First-principles data

Q: What does DFT (r2SCAN) give for ZnSrOTe [P63mc] (-0.75% isotropic strain within the (10-10) plane) (remark: without LO-TO splitting)?
A: The highest-frequency Γ mode without LO–TO splitting is 588 cm^-1.

Q: What does hybrid DFT (HSE06) give for potassium hexafluoroarsenate (KAsF6) [R-3] (+3% axial strain in the [0001] direction)?
A: The calculated E_g (direct) is 8.132 eV.